Compound, Symmetry, System, Theory, Result
ZnCu2SiTe4, "Ama2, orthorhombic", -, PBE0, median energy of the optical transitions 5.236 eV
HgZn5S5Se, P3m1, -0.8% uniaxial strain along [0001], PBEsol, "median energy of the optical transitions 5.604 eV; energy relative to the unstrained cell 0.553 meV/atom; uniaxial stress, positive in tension -0.913 GPa"
Sn2PN3, "P21, monoclinic", -, r2SCAN, median energy of the optical transitions 2.956 eV
ordered Hf0.5Ti0.5GeO4, "I-4, tetragonal", +1.6% (001) biaxial strain, r2SCAN, "median energy of the optical transitions 7.680 eV; energy relative to the unstrained cell 7.558 meV/atom; mean in-plane stress, positive in tension 7.864 GPa"
aluminium tetraoxycarbide, "Cmc21, orthorhombic", "ε_[100] = -1%, uniaxial", r2SCAN, "median energy of the optical transitions 9.808 eV; energy relative to the unstrained cell 0.929 meV/atom; uniaxial stress, positive in tension -2.326 GPa"
AuCs5O2Te, "P4/mmm, tetragonal", "ε_[001] = -1.5%, uniaxial", SCAN+rVV10, median energy of the optical transitions 6.006 eV
TiAu2K2Se4, "C222, orthorhombic", keeping the K2Ag2TiSe4 lattice, r2SCAN, median energy of the optical transitions 4.220 eV
double perovskite strontium aluminum tantalate, -, "ε_[110] = +2%, uniaxial", PBEsol, "median energy of the optical transitions 8.828 eV; energy relative to the unstrained cell 3.967 meV/atom; uniaxial stress, positive in tension 5.537 GPa"
WMgZn2O6, "P21/c, monoclinic", -, HSE06, median energy of the optical transitions 8.258 eV
SrTa2O6, P4/mmm, -1% biaxial strain in the (001) plane, r2SCAN, "median energy of the optical transitions 7.405 eV; energy relative to the unstrained cell 4.279 meV/atom; mean in-plane stress, positive in tension -4.762 GPa"
ZrSeTe, "I212121, orthorhombic", -, rMGGAC, median energy of the optical transitions 4.221 eV
Ag3GeF7, "R3m, rhombohedral", keeping the Ag3TiF7 lattice, BEEF-vdW, median energy of the optical transitions 8.962 eV
ordered Sn0.75Ge0.25O2, "Immm, orthorhombic", -2.4% (001) biaxial strain, PBEsol, "median energy of the optical transitions 9.152 eV; mean in-plane stress, positive in tension -15.18 GPa"
AlLaSe2, "Cm, monoclinic", at 3 GPa, r2SCAN, median energy of the optical transitions 3.180 eV
AgCa2LiCl6, "R3, rhombohedral", -, N12, median energy of the optical transitions 9.063 eV
Bi2GeO5, "Cmc21, orthorhombic", -, mBJ, median energy of the optical transitions 7.756 eV